Simulation summary

1. ScTi2N3 in Immm: anisotropic Eliashberg theory in r2SCAN anisotropic Eliashberg Tc (r2SCAN, with any spin-orbit correction) 4.7 K
2. Ni7PdSi8 in P-1: r2SCAN, harmonic ω_max (r2SCAN) 420 cm^-1, r2SCAN minimum phonon frequency ω_min over cell-doubling modes (< 0 if imaginary) 77 cm^-1, r2SCAN upper-to-lower edge frequency ratio of the lowest phonon band gap (1 if no gap) 1.00
3. BaMn2O4 in Pbcn: r2SCAN meta-GGA magnetic moment per atom 0.00 μ_B/atom
4. BiPd2Te2 in P63/mmc: the Boltzmann equation for a metal (r2SCAN, scaled by Ziman's formula, with PBEsol's spin-orbit correction) Ziman resistivity ρe-ph at T = 77 K (r²SCAN plus SOC correction, if any) 8.72 uOhm cm
5. Cd3SbI2Cl in Pm: r2SCAN+rVV10 ΔEf -0.59 eV atom⁻¹
6. Cu2HgSnTe3Se in Cm: r2SCAN meta-GGA compression modulus 51 GPa
7. Lu2HgO4 in P-3m1: r2SCAN meta-GGA compression modulus 131 GPa
8. MgGeO3 ilmenite: Boltzmann equation in r2SCAN fractional contribution of intermode tunnelling to κph at T = 300 K from the phonon Boltzmann equation in r2SCAN 2.17 %, lattice thermal conductivity anisotropy ratio κ_max/κ_min at 300 K (BTE, r2SCAN) 1.26, worst-direction phonon thermal conductivity kph at 300 K (Boltzmann transport, r2SCAN) 14.44 W/(m K), r2SCAN Boltzmann-equation mean phonon linewidth relative to frequency at 300 K 1.16 %, isotropic average of the lattice thermal conductivity at 300 K at the r2SCAN level 16.96 W/(m K)
9. KGaSb4 in Pnma, temperature: 600, carriers: electrons, doping: 19: phonons at Γ and the response to a field (r2SCAN+rVV10) AMSET input static dielectric constant ε0 13.7, effective polar phonon frequency in energy units 16 meV
10. brownmillerite Ca2Al2O5: Boltzmann equation in r2SCAN fractional contribution of intermode tunnelling to κph at T = 300 K from the phonon Boltzmann equation in r2SCAN 16.16 %, lattice thermal conductivity anisotropy ratio κ_max/κ_min at 300 K (BTE, r2SCAN) 1.33, worst-direction phonon thermal conductivity kph at 300 K (Boltzmann transport, r2SCAN) 4.70 W/(m K), r2SCAN Boltzmann-equation mean phonon linewidth relative to frequency at 300 K 3.49 %, isotropic average of the lattice thermal conductivity at 300 K at the r2SCAN level 5.46 W/(m K)
11. Mn2O(BO3) in P21/c: HSE06, on the structure from r2SCAN+U optical permittivity ε_opt 4.08
12. Ge3As2P in C2/m: r2SCAN+rVV10 cell volume per atom 22.8 Å³ per atom
13. double perovskite Ca2AlTaO6: r2SCANh (remark: without LO-TO splitting) top zone-centre optical mode 865 cm^-1
14. LaRhP in I41md: r2SCAN meta-GGA minimum over directions of the phonon-limited resistivity ρ at 300 K (r2SCAN, with SOC correction if any) 65.22 uOhm cm
15. Sc3InO6 in Cmc21: r2SCAN meta-GGA ε_elec from r2SCAN 4.61
16. K2Sr(SO4)2 in R-3m: r2SCAN meta-GGA ΔEf -2.23 eV atom⁻¹
17. TiTa2Mo in Immm: the bands' velocities (r2SCAN, with PBEsol's spin-orbit correction) plasma energy ħω_p calculated with r2SCAN, including any SOC shift 5.45 eV
18. NpNi4Pt in F-43m: r2SCAN meta-GGA mass density 13.60 g/cc, energy above the convex hull of competing phases 41 meV/atom, cohesive energy (E_coh) 5.10 eV atom⁻¹, DOS(EF) 1.54 per eV per atom
19. La3HfSb5 in P63/mcm, (21-30) surface: r2SCAN meta-GGA γ_surf 0.68 J m-2
20. CuBe2GaS4 in I-42m: r2SCAN meta-GGA r2SCAN-BTE κl ∥ a at 300 K 21.41 W/(m K), lattice thermal cond. κ_latt ∥ b (T = 300 K, r2SCAN, Boltzmann eq.) 21.41 W/(m K), c-axis lattice thermal conductivity at 300 K from the Boltzmann transport equation with r2SCAN 17.47 W/(m K), thermal-conductivity-weighted median phonon mean free path at 300 K from r2SCAN BTE calculations 178.7 nm, lattice contribution to the thermal conductivity at 300 K (directional average, single isotope per element, r2SCAN + BTE) 20.55 W/(m K), four-phonon contribution to the total scattering rate of heat-carrying phonons at 300 K (BTE, r2SCAN) 10.3 %
21. Zr4Pd2N in Fd-3m, wavelength: 633, thickness: 10: r2SCAN meta-GGA b* value 3, C* 8, integrated solar absorptance A_sol of an optically flat surface 47 %, visible light transmittance of a film 10 nm thick 34 %, width of the hyperbolic energy window 0.00 eV, difference in reflectivity between polarization directions at a wavelength of 633 nm 0 points
22. Cu2CdO4 in I41/a: r2SCAN+U mass density 6.75 g/cc, energy above the convex hull of competing phases -3 meV/atom
23. Ag2CuCoO4 in P2/m: r2SCAN meta-GGA ΔEf -0.75 eV atom⁻¹
24. LuPaO4 in P4/mmm: r2SCAN meta-GGA r2SCAN-BTE κl ∥ a at 300 K 10.91 W/(m K), lattice thermal cond. κ_latt ∥ b (T = 300 K, r2SCAN, Boltzmann eq.) 10.91 W/(m K), c-axis lattice thermal conductivity at 300 K from the Boltzmann transport equation with r2SCAN 9.29 W/(m K), thermal-conductivity-weighted median phonon mean free path at 300 K from r2SCAN BTE calculations 8.6 nm, lattice contribution to the thermal conductivity at 300 K (directional average, single isotope per element, r2SCAN + BTE) 10.38 W/(m K), four-phonon contribution to the total scattering rate of heat-carrying phonons at 300 K (BTE, r2SCAN) 4.1 %